Calculated properties

MoBe16Sn7Ge8As32 (P-4, #81) / r2SCAN meta-GGA / E_form: -0.2 eV per atom